Computed values

Calculations on BaSrUNiO6 (F-43m) with r2SCAN (remark: doubtful: the cell and its end members may not have kept one structure) yield an enthalpy of mixing ΔH_mix from the Fm-3m end members Ba2UNiO6 and Sr2UNiO6 of 4.843 meV/atom.